First-principles data

compound, system, functional, remark, result
aqueous cleavage of the Si-H bond of Si(SiH3)(CH3)(OH)-H (a cluster model of silicon with carbon) by HF, "3 further explicit waters, etchant at 1 mol/L, associative path", DLPNO-CCSD(T)/CBS//B3LYP-D4 plus ωB97M-V/SMD solvation, this method missed its lab check, "Gibbs energy barrier at 25 °C (largest rise from the reactants or any minimum reached first) 84.1 kJ/mol; log10 of the Eyring rate per bond in s⁻¹ (25 °C, 1 mol/L of etchant) -1.9"
O vacancy with 2 added H atoms near the amorphous SiO2/amorphous InGaZnO4 interface, 0.3 Å into the amorphous SiO2 from interface 1, DFT-r2SCAN, one site in one model; a nearby site is lower; a lower state of another sort isn't counted; not checked against measurements, passivation reaction energy (negative if exothermic) exchanging atoms with H2 molecules (Fermi level at mid-gap of amorphous InGaZnO4) -2.07 eV
adsorbed Al(CH3)2 on Mo(110), -, optB88-vdW//rev-vdW-DF2, "the same calculation in rev-vdW-DF2 missed its lab check; some starts fell apart, so it may be short-lived", "formation energy (against Al(s), CH4(g) and H2(g)) -0.27 eV"
α-N4Si3, "substitutional As on the Si site, on the 6c site with 4 N neighbours at a mean 1.74 Å", r2SCAN with HSE06 band edges, an unsure finite-size correction; the host's gap may be too narrow; this method missed its lab check, transition level above valence band (-1/-3) 5.22 eV; transition level below conduction band (-1/-3) 0.92 eV
beta-Ga2O3, "substitutional Mo on the Ga site, on the 4i site with 4 O neighbours at a mean 1.85 Å", r2SCAN with HSE06 band edges, a further charge may be stable, highest stable charge 3 e; lowest stable charge 0.00 e
Cu2O(100) with 5.6 bridging OH per nm² (a model of copper's native oxide), "HfCl4 adsorbed on a full inhibitor layer of butylphosphonic acid (bound by BuPO3H2 + OH* → PC4H10O3* + H2O; 5.6 per nm²), 1.43 nm² cell, gas at 10 Pa", transition-state theory on rev-vdW-DF2//r2SCAN+rVV10, not checked against measurements; with estimated vibrations, "log10 of the equilibrium fractional coverage by the intact molecule, ignoring reactions (250 °C) -10.9"
the reaction CCHCHCH(C)O* → CHCHC* + CCHO* on Ir(211), -, rev-vdW-DF2, -, C-C distance in the transition state (breaking bond) 2.15 Å; magnitude of the transition state's imaginary frequency (rigid slab) 478 cm-1; net Bader charge on the adsorbate in the transition state -1.04 e; zero-point correction to the forward barrier -0.08 eV
"Be-doped m-HfO2 (P21/c), 3.12 cat% Be, with 1.56% compensating O vacancies", "clamped to the polar phase's (001) plane at -2% biaxial strain, in its own lowest orientation, one quasi-random Hf31BeO63 cell", r2SCAN+rVV10, -, mean Born effective charge of Be 2.03 e; mean Born effective charge of Hf 5.12 e; mean Born effective charge of O -2.55 e